Dy$_{3}$CuSiSe$_{7}$ (space group P6$_{3}$, No. 173) was studied in DFT-r2SCAN, where its average LO phonon energy equals 22 meV.